Simulation summary

Q: What does HSE give for a substitutional germanium impurity at the indium site in InSc3O2 (space group Pmmn, no. 59) (1 in 4)?
A: The substitution energy is 0.2 eV.

Task: estimate the r2SCAN+SOC result for an In5Cu(100) slab (space group I4/mcm, no. 140) (7.0 Å film).
Answer: density of states within about 0.2 eV of the Fermi level 0.507 states/eV per atom

Q: What does r²SCAN give for MnMg2I6 (space group P-31m, no. 162)?
A: The net magnetic moment is 0.6 μB/atom.

Task: estimate the GGA-PBEsol result for the (110) surface of TiV2Ru (space group F-43m) (10.6 Å film).
Answer: work function 4.5 eV

Q: What does HISS give for a WYN3(010) slab (space group Pmc21, no. 26) (5.9 Å film)?
A: The ionization energy is 6.3 eV.

Q: What does HSE give for a Cu3Ni(001) slab (space group Pmmn, no. 59) (4.3 Å film)?
A: The work function is 4.7 eV.

Q: What does SevenNet-l3i5 (machine-learned potential) give for HfTiZr2Co2Si4 (space group C222)?
A: The highest zone-centre vibration of the computed cell is 458.2 cm⁻¹ and the energy of mixing from HfZrCoSi2 and TiZrCoSi2 in the I-4m2 structure is 5.949 meV/atom.

Task: estimate the r²SCAN result for Pb5SSe3Te (space group I4mm, no. 107).
Answer: formation energy -0.6 eV/atom

Q: What does MACE-MPA-0+D3(BJ) (machine-learned potential) give for Ca2SrO3 (space group P-3m1, no. 164)?
A: The shear modulus (Hill average) is 72.70 GPa, the Young's modulus (Hill average) is 177.6 GPa, the elastic constant C11 is 202.9 GPa, the elastic constant C12 is 60.18 GPa, the elastic constant C13 is 58.22 GPa and the elastic constant C33 is 197.5 GPa.

Q: What does HSE give for a neutral vacant gallium site (next to 1 Ga, 1 Ir and 7 Sc) in Ga3IrSc3 (space group C2/m, no. 12) (42-atom cell, from the pure elements) (remark: doubtful: it includes the strain energy of another functional's geometry)?
A: The formation energy is 1.4 eV.

Q: What does PET-OMat-S (machine-learned potential) give for the (101) surface of MoCr8 (space group I4/mmm) (8.1 Å film)?
A: The surface energy is 3.3 J/m2.

Task: estimate the DD-PBE0 result for Ir substituting for Zn in spinel ZnGa2O4 (space group Fd-3m) (1 in 4) (remark: doubtful).
Answer: calculated widest gap near the Fermi level 2.568 eV

Task: estimate the SevenNet-l3i5 (machine-learned potential) result for a MnTiO4(100) slab (space group I-4m2, no. 119) (7.4 Å film).
Answer: surface energy 0.6 J/m2

Task: estimate the r²SCAN result for a substitutional palladium impurity at the gold site (10-fold site) in SnCuAu2 (space group R3m, no. 160) (1 in 16).
Answer: lattice constant a 4.358 Å, lattice constant c 13.71 Å, mean distance from the doped site to its 10 nearest neighbours 2.780 Å and change in volume per atom -0.725 %

Task: estimate the sX-LDA result for PdBaP (space group P-6m2, no. 187).
Answer: density of states within about 0.2 eV of the Fermi level 0.285 states/eV per atom and mean Fermi velocity 8.256 10⁵ m/s

Q: What does GGA-PBEsol give for a SnCu5(100) slab (space group Cmmm, no. 65) (7.6 Å film)?
A: The density of states within about 0.2 eV of the Fermi level is 0.335 states/eV per atom.

Task: estimate the optB86b-vdW result for W substituting for Ag in chalcopyrite AgAlS2 (space group I-42d) (1 in 8).
Answer: net spin moment of the cell 4.925 μB and largest spin moment on one atom 2.832 μB

Q: What does MS2 give for Al5InP3As3 (space group P3m1, no. 156)?
A: The density of states within about 0.4 eV of the Fermi level is 0.207 states/eV per atom.

Task: estimate the GGA-PBEsol result for MnFeCoPd8 (space group Cm) (remark: doubtful).
Answer: formation energy -0.1 eV/atom

Task: estimate the GGA-PBEsol result for a substitutional antimony impurity at the tin site in Sc3BSn (space group R-3m, no. 166) (1 in 7).
Answer: substitution energy -0.5 eV

Task: estimate the DFT-LDA result for an AuZr4As(101) slab (space group P4/mcc, no. 124) (8.4 Å film).
Answer: density of states within about 0.2 eV of the Fermi level 1.075 states/eV per atom

Q: What does HSE give for a slab model of the (001) surface of Ta3Hf2 (about 9 Å thick ({433} on the underlying cubic axes), with Zr for the outermost Hf)?
A: The work function is 3.3 eV.

Q: What does MGGAC give for Sc5GeSe5 (space group P-1)?
A: The density of states within about 0.4 eV of the Fermi level is 0.240 states/eV per atom.

Task: estimate the HSE result for a neutral vacant nickel site in D019 AlNi3 (24-atom cell).
Answer: density of states within about 0.4 eV of the Fermi level 0.303 states/eV per atom, spin polarisation near the Fermi level -6.46 % and largest spin moment on one atom 0.682 μB